DFT results

PdAu5In2 intermetallic (No. 55)
functional: SCAN+rVV10
remark: doubtful: it includes the strain energy of another functional's geometry
formation energy per atom: -0.23 eV/atom

PtFeCa2Sr2O8 (No. 38)
functional: PBEsol
formation energy per atom: -2.16 eV/atom

β-iron disilicide
functional: PBEsol
formation energy per atom: -0.56 eV/atom
experiment: formation enthalpy -18.6 kcal/mol (298 K)

CdMg3S3Se (No. 47)
functional: HSE06
formation energy per atom: -1.27 eV/atom

InGaNb2O8 (indium gallium niobium oxide) (No. 3)
functional: SevenNet-0 (machine-learned potential)
formation energy per atom: -2.23 eV/atom

NiAu8 (I4/mmm)
functional: r²SCAN
remark: doubtful: it includes the strain energy of another functional's geometry
formation energy per atom: 0.07 eV/atom

MgNi2Si2 (magnesium nickel silicide) (No. 139)
functional: LDA
remark: doubtful: it includes the strain energy of another functional's geometry
formation energy per atom: -0.46 eV/atom

Cr8Sn intermetallic (No. 139)
functional: r²SCAN
remark: doubtful: the reference from which the result counts may be unsound
formation energy per atom: 0.39 eV/atom

Ta2MoMn (P4/mmm)
functional: r²SCAN
formation energy per atom: -0.11 eV/atom

MgBePb2P4 (magnesium beryllium lead phosphide) (No. 82)
functional: r²SCAN
formation energy per atom: -0.14 eV/atom

Cs2ThI6 (Fm-3m)
functional: PET-MAD-S 1.6 (machine-learned potential)
formation energy per atom: -1.84 eV/atom

La6RhCo2 intermetallic (No. 162)
functional: rMS-RPBEl
remark: doubtful: it includes the strain energy of another functional's geometry
formation energy per atom: -0.20 eV/atom